compound	symmetry	system	method	result
Al<sub>2</sub>Zr<sub>2</sub>TeSe	No. 99	+2% (110) biaxial strain, out-of-plane dimension fixed	r2SCAN	mean distance to the nearest neighbour 2.737 Å; shortest distance from Se to its first shell of neighbours 2.611 Å; longest distance from Se to its first shell of neighbours 3.289 Å
r-boron nitride	-	[1-100], [11-20] shear strain component = +3%	AK13	electron effective mass 0.63 electron masses
V<sub>2</sub>MoPb	No. 40	-	r2SCAN	density 10.45 g/cm³; mean distance to the nearest neighbour 2.583 Å; lattice constant a 5.033 Å; lattice constant b 7.072 Å; lattice constant c 7.234 Å; mean distance from the Pb site to its 12 nearest neighbours 2.828 Å
Ni<sub>5</sub>GaP	No. 123	under biaxial strain of +1% in the (100) plane	PBEsol	density of states within about 0.2 eV of the Fermi level 0.186 states/eV per atom; energy relative to the unstrained cell 2.048 meV/atom; mean in-plane stress, positive in tension 2.988 GPa